Calculated properties

DFT-PBEsol run on Ir (Fm-3m), triangle-shaped islands containing 10 Ir adatoms each on a (111) terrace, no reconstruction, monatomic height, on regular lattice sites, (6×6) surface cell, bounded by A-type (square microfacet) and B-type (triangular microfacet) steps, respectively (remark: not checked against measurements; includes the corners and the periodic images) finished: island energy difference ΔE (A-type minus B-type steps) = 814 meV, [E(A-step island) − E(B-step island)]/(perimeter in atomic spacings) = 60.7 meV